Computed values

At the r2SCAN+U level, eldfellite (sodium iron(III) sulfate) shows an average on-site IFC (Na) of 34 N/m, an average on-site IFC (Fe) of 251 N/m, an average on-site IFC (S) of 1217 N/m and an average on-site IFC (O) of 368 N/m.
At the r2SCAN + spin-orbit coupling level, holes in the valence band of scandium selenide ScSe2 [C2/m] (remark: The undoped crystal's own electrons and holes change the coefficient by 10 μV/K or more up to 10¹⁸ per cm³ at 900 K, and the second set's often at heavier doping and lower temperature too. Those values hang on the gap, and on giving electrons and holes the same relaxation time. r2SCAN usually makes a gap too narrow. HSE06 gives these bands a gap of 1.90 eV) shows a (S²σ/τ)_max at room temperature of 15 ×10¹⁰ W/(m K² s), a (S²σ/τ)_max at T = 600 K of 39 ×10¹⁰ W/(m K² s) and a (S²σ/τ)_max at T = 900 K of 58 ×10¹⁰ W/(m K² s).
According to r2SCAN+U and HSE06, WSi2O6 [C2/c] has a highest longitudinal-optic (LO) polar mode frequency of 1217 cm^-1.
According to r2SCAN + spin-orbit coupling, electrons in Cs4KLiGa2F12 [R-3m] has a (S²σ/τ)_max at room temperature of 2.9 ×10¹⁰ W/(m K² s), a (S²σ/τ)_max at T = 600 K of 8.1 ×10¹⁰ W/(m K² s) and a (S²σ/τ)_max at T = 900 K of 14 ×10¹⁰ W/(m K² s).
According to r2SCAN and r2SCAN+rVV10, Zn(NH3)CO3 [Pna21] has a largest component of the Pockels tensor of 2.55 pm/V, a largest product of the cubed refractive index and the Pockels coefficient of 9.35 pm/V and a maximum electro-optic figure of merit n³r/ε (ε along the field) of 1.88 pm/V.
At the r2SCAN+rVV10 level, KMgBi intermetallic [P4/nmm] shows an average vibrational frequency of the potassium atoms of 103 cm^-1, an average vibrational frequency of the magnesium atoms of 201 cm^-1 and an average vibrational frequency of the bismuth atoms of 69 cm^-1.
At the HSE06 + spin-orbit coupling level, conduction-band electrons in aluminum rhodium fluoride AlRhF6 [R-3] shows a Seebeck coefficient α for a doping density of 1e+18/cm³ at 900 K of -863 μV K⁻¹, a Seebeck coefficient α for a doping density of 1e+19/cm³ at 900 K of -664 μV K⁻¹, a Seebeck coefficient α for a doping density of 1e+20/cm³ at 900 K of -466 μV K⁻¹ and a Seebeck coefficient α for a doping density of 1e+21/cm³ at 900 K of -267 μV K⁻¹.
According to HSE06 hybrid DFT, neodymium niobate (NdNbO4) [C2/c] has an electronic contribution to the dielectric constant of 4.18, an index of refraction (n) of 2.04, a birefringence of 0.091, a sub-bandgap reflectance of 0.118 and an αe of 9.88 Å³ per formula unit.
In experiments on MgAlO(PO4) (phase not stated), the formation enthalpy is -2405 kJ/mol. According to r2SCAN meta-GGA, MgAlO(PO4) [P21/c] has an E_form of -2.95 eV per atom.
According to r2SCAN+rVV10, the barium silver hafnium selenide Ba2Ag2HfSe5 [C2/m] (remark: without LO-TO splitting) has a highest phonon wavenumber at q = 0 (without LO–TO splitting) of 203 cm^-1.
At the r2SCAN meta-GGA level, BaZrGe2O7 [C2] shows a powder d_eff of 1.21 pm/V, a d_max for E(2ω) ∥ E(ω) of 1.74 pm/V and a Miller coefficient of 0.074 pm/V.
At the r2SCAN and HSE06 level, the strontium europium rhodium oxide Sr3EuRhO6 [R-3c] shows a highest longitudinal-optic (LO) polar mode frequency of 593 cm^-1.
According to HSE06 + spin-orbit coupling, holes in the valence band of copper aluminum ditelluride (CuAlTe2) [Pm] has a Seebeck coefficient α for a doping density of 1e+18/cm³ at room temperature of 386 μV K⁻¹, a Seebeck coefficient α for a doping density of 1e+19/cm³ at room temperature of 201 μV K⁻¹, a Seebeck coefficient α for a doping density of 1e+20/cm³ at room temperature of 86 μV K⁻¹ and a Seebeck coefficient α for a doping density of 1e+21/cm³ at room temperature of 42 μV K⁻¹.
At the HSE06 hybrid DFT level, Zr3SnO4F6 [Fm-3m] shows an electronic contribution to the dielectric constant of 3.95, an index of refraction (n) of 1.99, a birefringence of 0.000, a sub-bandgap reflectance of 0.109 and an αe of 19.2 Å³ per formula unit.
At the r2SCAN meta-GGA level, FePS [P21/c] (for T = 600 K) shows a median free path of the heat carriers of 32 nm, a median group velocity vg of the heat carriers of 4.3 km s⁻¹ and a median relaxation time of heat-carrying phonons of 8.5 ps.
At the r2SCAN meta-GGA level, the palladium platinum fluoride PdPtF6 [R-3] shows a one-dimensional rms displacement of Pd atoms at 298 K of 0.093 Å, a one-dimensional rms displacement of Pt atoms at 298 K of 0.085 Å and a one-dimensional rms displacement of F atoms at 298 K of 0.121 Å.
According to r2SCAN meta-GGA, CaY2O4 [Pnma] (at 300 K) has an intragranular κ_lat along the a axis (grain size 100 nm) of 1.8 W/(m·K), a κL ∥ b (within one 100 nm grain) of 4.1 W/(m·K) and a lattice thermal conductivity κL of an individual 100 nm crystallite along the c axis of 1.7 W/(m·K).
According to r2SCAN+rVV10, AgP2Se6 [C2/c] has a high-frequency edge of the phonon DOS of 453 cm^-1.
At the HSE06 + spin-orbit coupling level, conduction-band electrons in defect chalcopyrite cadmium thioaluminate [I-4] shows a Seebeck coefficient α for a doping density of 1e+18/cm³ at 900 K of -477 μV K⁻¹, a Seebeck coefficient α for a doping density of 1e+19/cm³ at 900 K of -282 μV K⁻¹ and a Seebeck coefficient α for a doping density of 1e+20/cm³ at 900 K of -117 μV K⁻¹.
At the r2SCAN+U+rVV10 and HSE06 level, C2H14F2Fe2N2O10S2 [P-1] shows an ε(0) of 5.8.
At the r2SCAN meta-GGA level, klockmannite CuSe [P63/mmc] shows a calculated band-gap energy of 0.00 eV.
At the r2SCAN and HSE06 level, LaYbO3 [Pnma] shows a frequency of the most intense IR-active phonon of 226 cm^-1, an infrared intensity IIR of the strongest IR-active phonon of 710 km/mol, a sum of IR intensities of 4535 km/mol and a highest longitudinal-optic (LO) polar mode frequency of 612 cm^-1.
According to r2SCAN meta-GGA, the silver niobium sulfide AgNbS3 [Cmcm] has an rms displacement u_rms of Ag along [100] at T = 298 K of 0.251 Å, a root-mean-square displacement of silver atoms along b at 298 K of 0.149 Å, a root-mean-square displacement of silver along the c axis at 298 K of 0.145 Å, an rms displacement u_rms of Nb along [100] at T = 298 K of 0.066 Å, a root-mean-square displacement of niobium atoms along b at 298 K of 0.075 Å and a root-mean-square displacement of niobium along the c axis at 298 K of 0.059 Å.
According to r2SCAN+rVV10, the iron vanadium selenide FeVSe2 [P-4m2] (for T = 300 K) has a phonon frequency below which 50% of the heat is carried of 48 cm^-1 and a phonon frequency below which 90% of the heat is carried of 117 cm^-1.